## Ru_Mo defect 1.7 Å beneath the Si-terminated hexagonal MoSi2(10-11) surface
rev-vdW-DF2 results
Ru height above the topmost atoms of the clean surface: -1.83 angstrom
off-site displacement of Ru: 0.16 angstrom
closest ruthenium–silicon contact distance: 2.50 angstrom
Bader charge on Ru: -0.65 e
maximum displacement of the host atoms: 0.12 angstrom

## substitutional Ru at the Ni site 0.7 Å below the Si-terminated NiSi2(111) surface
rev-vdW-DF2 results
Ru height above the topmost atoms of the clean surface: -0.61 angstrom
off-site displacement of Ru: 0.10 angstrom
closest ruthenium–silicon contact distance: 2.37 angstrom
Bader charge on Ru: -1.36 e
maximum displacement of the host atoms: 0.07 angstrom